| compound | space group | case | theory | remark | result | lab value |
|---|---|---|---|---|---|---|
| Pd₃Zn₄ | Immm, No. 71 | - | r²SCAN | - | magnetic moment per atom 0.0 μB/atom | - |
| In₂SbTe | P4/mmm, No. 123 | spin-orbit: if heavy | the Boltzmann equation for a metal (on r2SCAN's electron-phonon coupling, with PBEsol's spin-orbit correction) | - | phonon contribution to the electrical resistivity at room temperature 22.42 uOhm cm; r2SCAN electron-phonon resistivity at room temperature in the lowest-resistivity direction, including any SOC correction 21.57 uOhm cm; ratio of worst-direction to best-direction resistivity in r2SCAN, after any SOC correction 1.06; conduction-electron mean free path at room temperature calculated with r2SCAN plus any correction for spin-orbit interaction 8.5 nm; r2SCAN Drude scattering time τ of electrons at room temperature, including any SOC correction 6.5 fs; r2SCAN square-wire resistivity ρ (w = 8 nm, T = 300 K, any SOC correction included) 30.1 uOhm cm | - |
| LiSiBS₄ | I4̄, No. 82 | - | r2SCAN+rVV10 | - | G 29 GPa; Young's modulus of elasticity 73 GPa | - |
| BeCd₂ZnAs₈ (100) surface | C222, No. 21 | - | r2SCAN+rVV10 | may be polar | surface formation energy 0.8 J m⁻² | - |
| cubic SrTiO₃ | Pm3̄m, No. 221 | - | r²SCAN | - | formation energy per atom -3.5 eV/atom | formation enthalpy -400.9 kcal/mol (298 K) |
| Mg2TiNi2 | P-3m1 | - | G0W0 from r2SCAN | - | hot-electron lifetime at 2 eV (G0W0) 4.4 fs; inelastic mean free path of electrons at 2 eV from one-shot GW 1.0 nm; inelastic mean free path of electrons at 5 eV from one-shot GW 0.9 nm; τ_h at 2 eV (G₀W₀) 4.5 fs; hole IMFP at 2 eV (G0W0) 0.5 nm | - |
| Cu₂FeRhO₄ | P2/m, No. 10 | gap: HSE06, wavelength: 193, thickness: 500 | r2SCAN+U with independent particles and HSE06's gap | - | spread of the absorption onset energy E_onset between polarisations 0.07 eV; abs. coeff. (193 nm) 68.79 per μm; maximum theoretical power conversion efficiency (PCE) of a solar absorber layer 500 nm thick 16.7 %; ion-clamped dielectric constant within the independent-particle approximation (IPA) 7.33 | - |
| Cs₂(NO₃)Br (011) surface | Pnma, No. 62 | - | r2SCAN+rVV10 | - | ionization potential (IP) 5.7 eV | - |
| Hf₂S | P3̄m1, No. 164 | no spin | r²SCAN | - | density 11.18 g cm⁻³; cohesive energy (E_coh) 6.41 eV/atom; DOS at the Fermi level 0.242 per eV per atom | Hf2S (P63/mmc): density 11 g/cm³ (x-ray) |
| Rb₂Tl₂HgMn₅Te₈ | P2₁2₁2, No. 18 | - | r2SCAN+rVV10 | - | formation energy per atom -0.7 eV/atom | - |
| Sc₄Ru₃Al | Im3̄m, No. 229 | - | r2SCAN, with independent particles | - | extinction coefficient κ of the film at a wavelength of 365 nm 2.83; optical constant n of the film at a wavelength of 365 nm 3.03 | - |
| CrF₂ | P4₂/mnm, No. 136 | - | r2SCAN+U | - | G 14 GPa; Young's modulus of elasticity 38 GPa | - |
| NaCaTiTaO₆ | P2₁, No. 4 | - | r²SCAN | - | density 5.62 g cm⁻³; ΔE vs. competing phases 2 meV per atom; cohesive energy (E_coh) 6.46 eV/atom | - |
| Li₅Tl₂ | R3̄m, No. 166 | - | r²SCAN | - | formation energy per atom -0.3 eV/atom | - |
| SrHg₃Ti₄O₁₂ | R3̄, No. 148 | gap: HSE06, wavelength: 450, thickness: 500 | r2SCAN with independent particles and HSE06's gap | - | spread of the absorption onset energy E_onset between polarisations 0.02 eV; abs. coeff. (450 nm) 0.00 per μm; maximum theoretical power conversion efficiency (PCE) of a solar absorber layer 500 nm thick 0.7 %; ion-clamped dielectric constant within the independent-particle approximation (IPA) 5.87; Abbe number 15.6 | - |
| BN | P4₂/mmc, No. 131 | - | r²SCAN | - | magnetic moment per atom 0.0 μB/atom | - |